Computed values

KTl, (11-20) film, about 11 Å thick, with Hg for the outermost Tl / r2SCAN (remark: doubtful: the cells may differ in a second way, such as a distortion that only some of them made, so their differences needn't come from the stated change) / electronic DOS in a window of about ±0.2 eV centered on the Fermi energy: 0.801 states/eV per atom
LaCuIn (P-62m), (10-10) surface plane, 6.4-Å-thick slab / PBEsol / electronic DOS in a window of about ±0.2 eV centered on the Fermi energy: 0.981 states/eV per atom
Mg<sub>2</sub>RhAu (P4/mmm), (110) surface plane, 13.7-Å-thick slab / PBEsol / electronic DOS in a window of about ±0.2 eV centered on the Fermi energy: 0.342 states/eV per atom
MgYNi<sub>2</sub>Si<sub>2</sub> (P-3m1), (10-10) surface plane, 17.4-Å-thick slab / r2SCAN+rVV10 / electronic DOS in a window of about ±0.2 eV centered on the Fermi energy: 0.529 states/eV per atom
NbNi<sub>3</sub>, thin film exposing the (001) face, around 14 Å in thickness / HSE06 / electronic DOS in a window of about ±0.2 eV centered on the Fermi energy: 0.383 states/eV per atom
Sc3RhAl3Sn2, (10-10) film, about 12 Å thick (on the ordered crystal's own axes) / r2SCAN / electronic DOS in a window of about ±0.2 eV centered on the Fermi energy: 0.470 states/eV per atom
HfTiNbSn, thin film exposing the (110) face, t ≈ 12 Å, outermost Sn atoms replaced with Al / r2SCAN / electronic DOS in a window of about ±0.2 eV centered on the Fermi energy: 0.969 states/eV per atom
Sc<sub>2</sub>Zn<sub>2</sub>Sn, thin film exposing the (100) face, roughly 10 angstroms thick, using the ordered phase's crystallographic axes, outermost scandium atoms replaced by lutetium / HSE06 / electronic DOS in a window of about ±0.2 eV centered on the Fermi energy: 0.454 states/eV per atom
ZrPd<sub>2</sub>In, thin film exposing the (110) face, t ≈ 7 Å, outermost In atoms replaced with Ga / TASK (remark: doubtful) / electronic DOS in a window of about ±0.2 eV centered on the Fermi energy: 0.575 states/eV per atom
Zr<sub>6</sub>CO<sub>2</sub>, thin film exposing the (10-10) face, roughly 15 angstroms thick, using the ordered phase's crystallographic axes, outermost oxygen atoms replaced by nitrogen / PBEsol / electronic DOS in a window of about ±0.2 eV centered on the Fermi energy: 0.846 states/eV per atom
LaPdGeP (P4/nmm), (100) surface plane, 6.2-Å-thick slab / vdW-DF-cx / electronic DOS in a window of about ±0.2 eV centered on the Fermi energy: 0.568 states/eV per atom
TaPd<sub>2</sub>Zn, thin film exposing the (110) face, t ≈ 8 Å, outermost Pd atoms replaced with Co / PBEsol / electronic DOS in a window of about ±0.2 eV centered on the Fermi energy: 0.913 states/eV per atom / spin polarization around the Fermi energy: -15.09 % / highest spin moment of any atom: 0.490 Bohr magnetons
Mg4In2N (I41/amd), (110) surface, 7.7 Å film / HISS (remark: doubtful) / electronic DOS in a window of about ±0.2 eV centered on the Fermi energy: 0.339 states/eV per atom
La<sub>2</sub>CuAl<sub>6</sub>Si<sub>4</sub> (R-3m), (10-11) surface plane, 7.2-Å-thick slab / r2SCAN / electronic DOS in a window of about ±0.2 eV centered on the Fermi energy: 0.306 states/eV per atom
Sr2Pd4As3 (I-4m2) / r2SCAN+D3(BJ)-ATM (remark: doubtful) / electronic DOS in a window of about ±0.2 eV centered on the Fermi energy: 0.458 states/eV per atom
LaIrAuGa<sub>2</sub> (P4/nmm), (100) surface plane, 8.6-Å-thick slab / PBEsol / electronic DOS in a window of about ±0.2 eV centered on the Fermi energy: 0.562 states/eV per atom
Ta<sub>2</sub>VRu<sub>5</sub> (Pbam), (100) surface plane, 13.3-Å-thick slab / r2SCAN+SOC / electronic DOS in a window of about ±0.2 eV centered on the Fermi energy: 0.609 states/eV per atom
VPdS<sub>2</sub> (P-6m2), (11-20) surface plane, 9.2-Å-thick slab / PBEsol / electronic DOS in a window of about ±0.2 eV centered on the Fermi energy: 0.598 states/eV per atom
La<sub>8</sub>Zn (I4/mmm), (110) surface plane, 22.6-Å-thick slab / PBEsol / electronic DOS in a window of about ±0.2 eV centered on the Fermi energy: 1.451 states/eV per atom
La<sub>3</sub>Fe<sub>2</sub>B<sub>2</sub>N<sub>3</sub> (I4/mmm), (100) surface plane, 3.6-Å-thick slab / r2SCAN+rVV10 / electronic DOS in a window of about ±0.2 eV centered on the Fermi energy: 0.417 states/eV per atom / spin polarization around the Fermi energy: 29.94 % / highest spin moment of any atom: 2.809 Bohr magnetons
Mg4La2IrRh (Amm2), (010) surface, 10.4 Å film / r2SCAN / electronic DOS in a window of about ±0.2 eV centered on the Fermi energy: 0.588 states/eV per atom
Hf<sub>3</sub>Ir<sub>2</sub>RhAl<sub>3</sub> (P-62m), (10-10) surface plane, 18.6-Å-thick slab / HSE06 / electronic DOS in a window of about ±0.2 eV centered on the Fermi energy: 0.472 states/eV per atom
ScAuZnAl, thin film exposing the (110) face, around 9 Å in thickness / WC / electronic DOS in a window of about ±0.2 eV centered on the Fermi energy: 0.453 states/eV per atom
YAu, thin film exposing the (100) face, t ≈ 11 Å, outermost Au atoms replaced with Co / PBEsol / electronic DOS in a window of about ±0.2 eV centered on the Fermi energy: 0.779 states/eV per atom / spin polarization around the Fermi energy: -7.64 % / highest spin moment of any atom: 1.103 Bohr magnetons
CoPdAs6 (C2/m), (100) surface, 8.4 Å film / HSE06 / electronic DOS in a window of about ±0.2 eV centered on the Fermi energy: 0.152 states/eV per atom
Ta<sub>8</sub>Rh, thin film exposing the (110) face, t ≈ 14 Å, outermost Ta atoms replaced with Nb / r2SCAN / electronic DOS in a window of about ±0.2 eV centered on the Fermi energy: 0.915 states/eV per atom
Sr<sub>3</sub>Cu<sub>4</sub>Al<sub>2</sub> (C2/m), (110) surface plane, 16.0-Å-thick slab / optB88-vdW / electronic DOS in a window of about ±0.2 eV centered on the Fermi energy: 0.639 states/eV per atom
Ti<sub>3</sub>FeRh<sub>2</sub> (P4/mmm) / OFR2 / electronic DOS in a window of about ±0.2 eV centered on the Fermi energy: 0.867 states/eV per atom
BaPtIn<sub>2</sub> (Cmcm), (001) surface plane, 12.0-Å-thick slab / MVS / electronic DOS in a window of about ±0.2 eV centered on the Fermi energy: 0.533 states/eV per atom
Pd<sub>3</sub>Cu (P6<sub>3</sub>/mmc) / HSE06 / electronic DOS in a window of about ±0.2 eV centered on the Fermi energy: 0.799 states/eV per atom
TiNbMoCo (Imm2) / TASK / electronic DOS in a window of about ±0.2 eV centered on the Fermi energy: 1.004 states/eV per atom / average Fermi velocity: 3.170 10⁵ m/s
Mg<sub>2</sub>Rh (I4/mmm) / HSE06 / electronic DOS in a window of about ±0.2 eV centered on the Fermi energy: 0.253 states/eV per atom / average Fermi velocity: 9.510 10⁵ m/s